Computed values

Q: What does transition-state theory on optB88-vdW//r2SCAN+rVV10 give for the reaction [C2H5O]* + MoO2Cl2 → Cl* + [C2H5O]MoO2Cl at a full inhibitor layer of ethanol (bound by EtOH → C2H5O* + ½ H2; 5.7 per nm²) on clean Ru(0001) surface (at a gas pressure of 10 Pa, in a 1.57 nm² simulation cell) (remark: not checked against measurements; a higher saddle may lie on the way; a lower path may exist; from a constrained structure, not a true saddle; the top may be a constrained point on the way into the layer; with estimated vibrations)?
A: The decadic logarithm of the reverse reaction rate constant, k in s⁻¹, at 400 °C is 6.0 and the log10 of the probability of reaction per gas-surface collision at 400 °C is -3.9.

Task: estimate the transition-state theory on optB88-vdW//r2SCAN+rVV10 result for the reaction [C4H9O3P]H* + RuO4 → [C4H9O3P]ORuO2(OH)* at a full inhibitor layer of butylphosphonic acid (bound by BuPO3H2 → PC4H10O3* + ½ H2; 5.4 per nm²) on bare Cu(111) (1.48 nm² cell, gas at 10 Pa) (remark: not checked against measurements; with estimated vibrations).
Answer: decadic logarithm of the reverse reaction rate constant, k in s⁻¹, at 250 °C -4.8 and log10 of the probability of reaction per gas-surface collision at 250 °C -9.4

Q: What does transition-state theory on optB88-vdW//r2SCAN+rVV10 give for the reaction Ru(tmm)(CO)3 → Ru(tmm)(CO)2* + CO* (Ru(tmm)(CO)3 = tricarbonyl(trimethylenemethane)ruthenium) at a full inhibitor layer of ethanol (bound by EtOH → C2H5O* + ½ H2; 6.7 per nm²) on bare TiN(100) surface (at a gas pressure of 10 Pa, in a 1.78 nm² simulation cell) (remark: not checked against measurements; with estimated vibrations)?
A: The decadic logarithm of the reverse reaction rate constant, k in s⁻¹, at 250 °C is 0.7.

Task: estimate the transition-state theory on rev-vdW-DF2//r2SCAN+rVV10 result for the reaction NH2* + aniline → NHPh* + NH3 on a-Si3N4 with 4.3 NH2/nm² and 4.3 NH/nm² (at a gas pressure of 10 Pa, in a 1.16 nm² simulation cell) (remark: this method missed its lab check on sticking probabilities; its edge-sharing tetrahedra may be unusually reactive; one patch of a glass that a learned potential made; the slab has a lower form; with estimated vibrations).
Answer: decadic logarithm of the reverse reaction rate constant, k in s⁻¹, at 250 °C -3.1 and log10 of the probability of reaction per gas-surface collision at 250 °C -14.8

Q: What does transition-state theory on HSE06-D3(BJ)//r2SCAN+rVV10 give for the reaction O-H* + Si2H6 → O-SiH3* + SiH4 on amorphous Al2O3 with 7.2 OH per nm² (1.11 nm² cell, gas at 10 Pa) (remark: r2SCAN+rVV10 missed its lab check on sticking probabilities; one patch of a glass that a learned potential made; other bonds change too; the slab has a lower form)?
A: The decadic logarithm of the reverse reaction rate constant, k in s⁻¹, at 250 °C is -6.4 and the log10 of the probability of reaction per gas-surface collision at 250 °C is -6.4.

Task: estimate the transition-state theory on r2SCAN+rVV10 result for the reaction CoCp2 → C10H9Co* + H* (by C-H scission; CoCp2 = bis(cyclopentadienyl)cobalt) at a full inhibitor layer of acetylacetone (enol) (bound by Hacac → C5H7O2* + ½ H2; 2.7 per nm²) on clean Co(0001) surface (at a gas pressure of 10 Pa, in a 1.47 nm² simulation cell) (remark: not checked against measurements; its electronic state is in doubt; the inhibitors move aside, over an unknown barrier; with estimated vibrations).
Answer: decadic logarithm of the reverse reaction rate constant, k in s⁻¹, at 250 °C -4.3

Task: estimate the transition-state theory on HSE06-D3(BJ)//r2SCAN+rVV10 result for the reaction MoF6 → MoF5* + F* (with one of the surface's OH pulled off it and onto the Mo, so that the unit has no bond to the surface) on amorphous MoO3 with 4.1 OH per nm² (a model of molybdenum's native oxide) (1.46 nm² cell, gas at 10 Pa) (remark: r2SCAN+rVV10 missed its lab check on sticking probabilities; a product has no bond to the surface, and might desorb; from a constrained structure, not a true saddle; one patch of a glass that a learned potential made; with estimated vibrations).
Answer: decadic logarithm of the reverse reaction rate constant, k in s⁻¹, at 250 °C 4.1

Task: estimate the transition-state theory on rev-vdW-DF2//r2SCAN+rVV10 result for the reaction MoCl5 → MoCl4* + Cl* at a full inhibitor layer of p-toluidine (bound by toluidine → C7H8N* + ½ H2; 2.0 per nm²), less one molecule per cell, on bare W(110) (1.48 nm² cell, gas at 10 Pa) (remark: not checked against measurements; from a constrained structure, not a true saddle; other bonds change too; with estimated vibrations).
Answer: decadic logarithm of the reverse reaction rate constant, k in s⁻¹, at 400 °C 10.4

Task: estimate the transition-state theory on optB88-vdW//r2SCAN+rVV10 result for the reaction O-H* + HfCp2Cl2 → O-Hf(C5H5)2Cl* + HCl (HfCp2Cl2 = dichlorobis(cyclopentadienyl)hafnium) on amorphous SiO2 with 4.1 OH per nm² (1.45 nm² cell, gas at 10 Pa) (remark: r2SCAN+rVV10 missed its lab check on sticking probabilities; a lower path may exist; one patch of a glass that a learned potential made; the slab has a lower form).
Answer: decadic logarithm of the reverse reaction rate constant, k in s⁻¹, at 250 °C 10.0 and log10 of the probability of reaction per gas-surface collision at 250 °C -2.2

Q: What does transition-state theory on optB88-vdW//r2SCAN+rVV10 give for the reaction MoO2Cl2 → MoO2Cl* + Cl* at a full inhibitor layer of hexamethyldisilazane (bound by SiMe3(NHSiMe3) → SiC3H10N* + SiC3H9*; 1.3 per nm²) on clean Mo(110) surface (at a gas pressure of 10 Pa, in a 1.54 nm² simulation cell) (remark: not checked against measurements; an unconfirmed saddle; the inhibitors move aside, over an unknown barrier; with estimated vibrations)?
A: The decadic logarithm of the reverse reaction rate constant, k in s⁻¹, at 400 °C is 10.9 and the log10 of the probability of reaction per gas-surface collision at 400 °C is 0.0.

Task: estimate the transition-state theory on optB88-vdW//r2SCAN+rVV10 result for the reaction [C4H9S]* + MoCl5 → Cl* + [C4H9S]MoCl4 at a full inhibitor layer of butanethiol (bound by BuSH + OH* → C4H9S* + H2O; 3.1 per nm²) on amorphous Ta2O5 with 4.7 OH/nm² (at a gas pressure of 10 Pa, in a 1.27 nm² simulation cell) (remark: not checked against measurements; a higher saddle may lie on the way; from a constrained structure, not a true saddle; in the adsorbed product the ligand only bridges to the surface; one patch of a glass that a learned potential made; the products lie above the transition state; the slab has a lower form; with estimated vibrations).
Answer: decadic logarithm of the reverse reaction rate constant, k in s⁻¹, at 400 °C 12.7

Q: What does transition-state theory on rev-vdW-DF2//r2SCAN+rVV10 give for the reaction O-H* + Ru(tmm)(CO)3 → O-Ru(CO)3(tmm·H)* (Ru(tmm)(CO)3 = tricarbonyl(trimethylenemethane)ruthenium) at a full inhibitor layer of trimethoxy(propyl)silane (bound by Si(nPr)(OMe)3 + H* → SiC5H13O2* + CH4O; 2.5 per nm²), less one molecule per cell, on amorphous HfO2 with 6.7 OH/nm² (at a gas pressure of 10 Pa, in a 1.19 nm² simulation cell) (remark: not checked against measurements; one patch of a glass that a learned potential made; other bonds change too; with estimated vibrations)?
A: The decadic logarithm of the reverse reaction rate constant, k in s⁻¹, at 250 °C is -1.5.

Task: estimate the transition-state theory on optB88-vdW//r2SCAN+rVV10 result for the reaction HfCl4 → HfCl3* + Cl* at a full inhibitor layer of ethanol (bound by EtOH + OH* → C2H5O* + H2O; 5.6 per nm²), less one molecule per cell, on model native oxide of Cu: Cu2O(100), bridging OH coverage 5.6 per nm² (at a gas pressure of 10 Pa, in a 1.43 nm² simulation cell) (remark: not checked against measurements; a higher saddle may lie on the way; a product has no bond to the surface, and might desorb; with estimated vibrations).
Answer: decadic logarithm of the reverse reaction rate constant, k in s⁻¹, at 250 °C 2.8